First-principles data

## hexagonal LiMnBO3, lead on the lithium site (Pb(Li)), 1-in-6 replacement
BEEF-vdW results
remark: not the ground state
substitution energy: 5.1 eV

## D019 MoCo3 (space group P63/mmc)
DFT-PBEsol results
net spin moment of the cell: 4.646 μB
largest spin moment on one atom: 0.321 μB